{"compound": "wurtzite MgTe", "system": "+4.5% shear strain between [11-20] and [1-100]", "experiment": "unstrained MgTe (β, wurtzite, P63mc): static permittivity 6.1", "method": "r²SCAN", "ε(0)": 7.3}
{"compound": "M'-YTaO4", "space_group": "#13", "system": "-2% biaxial strain in the (100) plane", "method": "r²SCAN", "ε(0)": 15.3}
{"compound": "shirokshinite (K0.5Na0.5MgSi2O5F)", "system": "-3% uniaxial strain along [100]", "method": "r²SCAN", "ε(0)": 6.1}
{"compound": "CsKNa2Te2", "space_group": "P4mm", "method": "GGA-PBEsol", "ε(0)": 9.7}